With r2SCAN, we obtain for Cs3RbTlBr5 [P1] a V/N of 45.2 Å3/atom.